Calculated properties

r2SCAN+rVV10 predicts that Al₄N₁₃Na₂RbTi₆ (P3̄m1, #164) has a volume of 10.9 Å^3/atom.
HSE06 gives RhSe₄TlZn₂ (P3m1, #156) a theoretical Eg^dir of 1.82 eV and a crystallographic density Dx of 6.79 g cm⁻³.
r2SCAN gives C₄NNbTaTi₃ (Cm, #8) a crystallographic density Dx of 7.61 g cm⁻³, a ΔE vs. competing phases of 20 meV/atom, an atomization energy per atom of 7.44 eV per atom and a total density of states (TDOS) at EF of 0.28 per eV per atom.
r2SCAN gives Ac₂Co (Pnma, #62) a net magnetization of 0.00 μB per atom.
HSE06 predicts that BeS₂Zn (Pna2₁, #33) has a theoretical bandgap of 4.67 eV.
r2SCAN gives Ba₁₅EuO₄₀Sc₁₆ (Pm, #6) a formation energy of -3.42 eV per atom.
HSE06 predicts that Ag2CrO4 (Pnma) has a net magnetization of 0.00 μB per atom.
r2SCAN predicts that B₃BeNi₂ (Cmcm, #63) has a net magnetization of 0.00 μB per atom.
r2SCAN gives BaO₄Tm₂ (Cmcm, #63) a crystallographic density Dx of 8.46 g cm⁻³ and a ΔE vs. competing phases of 46 meV/atom.
r2SCAN+rVV10 gives Ga₂NaPt (Pnma, #62) a bulk modulus K of 71 GPa.
r2SCAN predicts that Ir₇Re (Fm3̄m, #225) has a net magnetization of 0.00 μB per atom.
r2SCAN predicts that Al₂As₂Ca (P6₃/mmc, #194) has a hydrogenic donor ionization energy ED of 44.6 meV, a donor Bohr radius of 10.3 Å and a static dielectric constant for point-charge screening of 14.4.
r2SCAN predicts that Sr12Ti10GeSiO36 (P2/m) has a crystallographic density Dx of 5.24 g cm⁻³, a ΔE vs. competing phases of 20 meV/atom and an atomization energy per atom of 6.33 eV per atom.
r2SCAN gives Cl₃TaTe (P2/c, #13) a bulk modulus K of 10 GPa.
r2SCAN gives the (100) surface of Sn2GeF6 (P-1) a semi-local DFT electron affinity (EA) of 2.38 eV and a semi-local DFT ionization potential (IP) of 6.12 eV.
HSE06 gives Mg4ZnO5 (Cmc21) a theoretical bandgap of 4.42 eV.